Calculated properties

At the r2SCAN meta-GGA level, AlAsO4 in C2221, #20 shows a mean electron effective mass of 0.54 m_e.

At the r²SCAN+rVV10 level, Ag3CsDy2Te5 in Cmcm, #63 shows a distance to the next valence band of 0.08 eV.

At the r²SCAN+rVV10 level, Tl3Sc2CrSe6 in C2/m shows an electron density of states mass of 3.6 m_e, an effective density of conduction states at 300 K of 1.7e+20 per cm³, a distance to the next conduction band of its spin of 0.05 eV, a hole mass of 0.28 m_e, a hole density of states mass of 0.34 m_e and an effective density of valence states at 300 K of 4.9e+18 per cm³.

At the r2SCAN meta-GGA level, La5Fe3In2 in I213 shows a calculated band gap of 0.0 eV.